Simulation summary

[PBEsol] Hf2WSiO8 (Pm): density of states within about 0.4 eV of the Fermi energy = 0.237 states/eV per atom
[PET-OMat-S (machine-learned potential)] Y2InN3 (P-3m1): elastic stiffness c44 = 73.91 GPa, Poisson's ratio νH in the Hill approximation = 0.264, vL (polycrystal) = 6.364 km s⁻¹, speed of sound (shear waves, polycrystal) = 3.605 km s⁻¹, Debye temperature derived from elastic moduli = 493.6 K
[r2SCAN] Al2GaP3 (P3m1), on the lattice of GaAl2As3: calculated band-gap energy = 1.89 eV
[LDA] Zr4S5Se3, free-standing 2D crystal, +1.6% biaxial strain in its plane (remark: doubtful): conduction-band effective mass = 0.46 m_e
[PBE] TiWMoHfO8 (Pmmm), +1% biaxial strain in the (100) plane: spin polarization P close to the Fermi level = 31.78 %, highest spin magnetic moment among all atomic sites = 1.339 Bohr magnetons, total energy per atom referenced to zero strain = 2.417 meV atom⁻¹, ⟨σ∥⟩ (tension positive) = 3.317 GPa
[PBE0@PBE] SnSiO4 (Cmmm), +4.5% shear strain between [010] and [100]: calculated direct band gap = 4.774 eV
[PBEsol] Ag6AsPS6 (R3), -1.2% uniaxial strain along [0001]: hole effective mass mh* harmonically averaged over directions = 0.512 m_e, total energy per atom referenced to zero strain = 0.154 meV atom⁻¹, uniaxial stress (tension positive) = -0.146 GPa
[WC] Rh3Mo2 (P-3m1), at 20 GPa: density of states within about 0.2 eV of the Fermi energy = 1.216 states/eV per atom
[PBE] Pt2CoSi6 (I4/mmm): density of states within about 0.2 eV of the Fermi energy = 0.172 states/eV per atom, GH = 43.12 GPa, Hill-averaged Young's modulus = 118.4 GPa, elastic stiffness c11 = 229.3 GPa, elastic stiffness c12 = 85.01 GPa, elastic stiffness c13 = 140.7 GPa
[LDA] Sn4SSe3 (Pm) (remark: doubtful): hole effective mass mh* harmonically averaged over directions = 0.224 m_e
[PBE+D3(BJ)] LaGaSe3 (R-3c) (remark: doubtful: it includes the strain energy of another functional's geometry): formation energy = -1.14 eV atom⁻¹
[PBEsol] cobalt metal (I4/mmm): total magnetic moment per atom = 1.71 Bohr magnetons per atom [observed: Co (P63/mmc): saturation moment per atom 1.7 μB (0 K)]
[PBE+D3(BJ)] VHfS4 (P-6m2), -0.8% biaxial strain in the (0001) plane: density of states within about 0.2 eV of the Fermi energy = 0.294 states/eV per atom, spin polarization P close to the Fermi level = -51.02 %, highest spin magnetic moment among all atomic sites = 0.808 Bohr magnetons, total energy per atom referenced to zero strain = 1.684 meV atom⁻¹, ⟨σ∥⟩ (tension positive) = -1.718 GPa
[GW (G₀W₀@PBE)] Zn2SSe (P-4m2), +2.4% uniaxial strain along [001]: calculated direct band gap = 2.351 eV
[r2SCAN] RuV2TiO6 (R3): formation energy = -2.45 eV atom⁻¹
[PBE] HfZr3O8 (I-42m), at 12 GPa: hole effective mass mh* harmonically averaged over directions = 1.060 m_e